We ran r²SCAN on HSE06 geometries on a Ta–La defect pair (Ta_Hf–La_Hf) in monoclinic HfO2 (charge +1, spin 1/2, about C1 symmetry, nucleus: La with 7 O at 2.29 to 2.42 Å, part of the defect, 2.35 Å from the atom with the most spin) and found that its net spin on the atom (in its Voronoi cell) is 0.025 electrons.